According to PBEsol on HSE06 geometries, Ca_Al in corundum (alumina) (charge +2, spin 3/2, about C3 symmetry, nucleus: Al with 6 O at 1.85 to 1.97 Å, 1.88 Å from the atom with the most spin, mean of 3 alike) (remark: the ground state is unsure; the isotropic part lacks core polarization) has a ²⁷Al isotropic hyperfine coupling constant of -3.17 MHz and a ²⁷Al dipolar hyperfine coupling b (A_∥ = a_iso + 2b) of 0.21 MHz.
According to PBEsol, randomly distributed substitutional Ga on Si sites in orthorhombic nickel monosilicide (Pnma) (12.0 per 100 lattice sites, or 24% of the Si sites) (remark: a cell changed shape, which a film might not allow) has a root mean square deviation (RMSD) of atomic positions from the lattice sites of 0.10 Å and a largest eigenvalue of the strain tensor relative to the volume-matched perfect crystal, in any cell, accurate to within 2 points of 4.8 %.
At the r²SCAN+rVV10 level, N2H4 on the fluorinated (111) surface of bixbyite In2O3 carrying 3.4 bridging F atoms per nm² (coverage 0.56 per nm², intact) shows a surface deformation energy of 0.31 eV, a ΔE_def of the adsorbate of 0.13 eV, an interaction energy between the deformed adsorbate and the deformed surface of -2.17 eV, a nonlocal vdW term of the adsorption energy of -0.25 eV, an adsorption ΔZPE of 0.10 eV and a highest adsorbate harmonic frequency of 3523 cm⁻¹.
At the RPBE//r²SCAN+rVV10 level, the etch step (*NH)Si(CH3)3 + HF(g) + H2O(g) → *NH2 + H2O(g) + SiF(CH3)3(g) (HF breaking the last Si-N back bond, with H2O as the proton's relay) on α-cristobalite SiO2(101) with 4.9 single silanols per nm² (1.63 nm² cell) (remark: not checked against measurements) shows an energy of reaction for infinitely separated reactants and products of -0.97 eV, a net energy change from separated reactants to separated products at the best site located of -1.06 eV and an E(adsorbed products) − E(separated reactants) of -1.14 eV.
According to rev-vdW-DF2, the reaction Al(N(CH3)2)3* → Al(N(CH3)2)2* + N(CH3)2* on Al-terminated RuAl(100) precovered with 1.9 (EtCp) per nm² (1.61 nm² cell) (remark: the layer has a lower arrangement that the search missed; the layer rearranges into a higher form than its reference, and a lower one may exist; the search may have missed a lower arrangement of the layer) has a length of the breaking Al-N bond in the transition state of 3.20 Å, an absolute value of the transition-state imaginary frequency, frozen slab of 124 cm⁻¹, a total net Bader charge of the adsorbed species in the TS geometry of -0.49 e and a ΔZPE‡ (forward) of -0.04 eV.
At the rev-vdW-DF2 level, HCOOH* → HCOO* + H* on Ru(0001) precovered with 5.9 Cl/nm² (1.02 nm² cell) (remark: this method missed its lab check on clean surfaces' barriers) shows a forward barrier E_a,fwd, referenced to the adsorbed reactant of 0.38 eV, a reverse reaction barrier with respect to separately adsorbed products of 1.06 eV and a transition-state energy relative to that on the clean surface, both referenced to the gas phase of 0.07 eV.
According to r²SCAN+rVV10, one triplet O2 molecule in non-crystalline Hf2Si2O5N2 (at one cell's bottleneck, centred 1.23 Å from the nearest atom of the undisturbed glass, closest contact O to Hf 2.16 Å, at the transition state) (remark: a learned potential made the glass; bonds of the glass change; the search can miss sites where the gas takes an electron or reacts; for the intact gas, which may also react with the glass; what the saddle joins is unconfirmed; the gas is partly an ion, which semilocal DFT favours; some of the gas's spin passes to the glass; the top is approximate, as no saddle converged) has a net charge of the molecule from Bader analysis of -0.76 e, a fraction of the free-molecule spin retained on the molecule of 0.46, a molecular bond distance d_mol of 1.351 Å, a displacement of the most displaced atom of the amorphous host of 1.53 Å and a glass deformation energy E_def of 4.40 eV.
According to PBE0-D3(BJ)/SMD//B3LYP-D4, Si–Si acid hydrolysis of SiF3-SiH3 (silicon cluster model, aqueous, with H3O⁺) (3 further explicit waters, etchant at 1 mol/L, associative path) (remark: this method missed its lab check; probably too high, as the hydronium must stay beside the bond) has a Gibbs free energy of the reactant complex relative to the separated reactants at 25 °C of 39.3 kJ mol⁻¹, a free energy of TS1 (Si–O formation with H transfer) relative to the isolated reactants at 25 °C of 101.8 kJ mol⁻¹, a Gibbs free energy of the intermediate (adduct) relative to the separated reactants at 25 °C of 65.7 kJ mol⁻¹, a ΔG(TS2) vs. separated reactants (Si-Si breaks, H transfer, 25 °C) of 167.7 kJ mol⁻¹ and a Gibbs energy ΔG of the post-reactive complex relative to the reactants at infinite separation (25 °C) of -47.2 kJ mol⁻¹.
At the r²SCAN on HSE06 geometries level, Li_Ga in monoclinic gallium oxide (charge +1, spin 3/2, on the Ga site with 4 O at a mean 1.84 Å, about Cs symmetry, nucleus: O with 1 Li at 1.93 Å and 2 Ga at 2.03 Å, with the most spin) (remark: the ground state is unsure) shows an electric quadrupole interaction constant eQV_zz/h of O-17 of -13.7 MHz and an integrated spin magnetization in the atom's Voronoi volume of 0.877 electrons.
According to ωB97M-V/SMD//B3LYP-D4, the aqueous cleavage of the Si-O bond of SiF-O at a corner of the prism Si6O9, on the edge between its two triangles, whose other corners bear H (a cluster model of SiO2) by water (3 further explicit waters, in pure water, an alternative to the lowest path found, associative path) (remark: this method missed its lab check) has an activation free energy at 25 °C (largest rise from the reactants or any earlier minimum) of 62.5 kJ mol⁻¹.
At the binary-encounter-Bethe (BEB) theory on G0W0 levels//ωB97X-D3(BJ) level, gaseous Mo(iPr)F5 (name: pentafluoro(isopropyl)molybdenum) (remark: not checked against measurements) shows a total electron-impact ionization cross section at 12 eV of 0.0911 Å², a total electron-impact ionization cross section at 15 eV of 0.655 Å², a total electron-impact ionization cross section at 20 eV of 3.86 Å², a total electron-impact ionization cross section at 30 eV of 9.70 Å², a total electron-impact ionization cross section at 50 eV of 15.5 Å² and a total electron-impact ionization cross section at 70 eV of 17.6 Å².
At the RPBE at r²SCAN's lattice level, an Al_Y-Va_O pair in cubic yttrium oxide (Ia-3) (charge 0, C1 symmetry) shows an average distance between the defect Al atom and 3 neighboring O atoms of 1.893 Å.